Calculations on a 2D form of PbSnI4 (space group P2/m, #10) (layer count 2) with PBEsol+D3 yield an electron affinity of 3.90 eV. With PBEsol, we obtain for a sheet of In4Te3S (remark: doubtful) an electron affinity of 3.80 eV. With vdW-DF2, we obtain for a 2D form of ordered CrI0.5Br2.5 (remark: doubtful) an electron affinity of 4.64 eV. Calculations on the (100) surface of ordered Ge0.4Si0.6 (space group C2/m, #12) (9.8 Å layer with hydrogen surface passivation) with PBEsol yield an electron affinity of 3.59 eV. Calculations on the (010) surface of Ga4PAsSb2 (space group Cm) (6.2 Å film) with rSCAN yield an electron affinity of 4.86 eV. Calculations on the (11-20) surface of Si3Ge2Sn (space group P3m1, #156) (4.0 Å layer with hydrogen surface passivation) with HSE03 yield an electron affinity of 2.74 eV. Calculations on the (100) surface of SnSiGe2 (space group C2/m) (13.7 Å film, hydrogen-capped) with LDA yield an electron affinity of 4.34 eV. With HSE06@PBE, we obtain for the (100) surface of Mg2Cd2HgTeSe4 (space group C2, #5) (film thickness 19.4 Å) (remark: doubtful: the cells may differ in a second way, such as a distortion that only some of them made, so their differences needn't come from the stated change) an electron affinity of 4.51 eV. With PBE, we obtain for the (11-20) surface of ordered Cd0.5Zn0.5Te (space group P3m1, #156) (film thickness 9.0 Å) an electron affinity of 3.69 eV. With PBE0@PBE, we obtain for the (11-20) surface of GaAl2Sb3 (space group P3m1, #156) (film thickness 8.8 Å) an electron affinity of 3.49 eV. Calculations on a 2D form of Ga4Te2SeS (space group Cm, #8) (layer count 3) with LDA (remark: doubtful) yield an electron affinity of 4.36 eV. With PBE+D3(BJ), we obtain for a 2D form of BiSbS3 (space group Cm, #8) (layer count 2) (remark: doubtful) an electron affinity of 4.91 eV.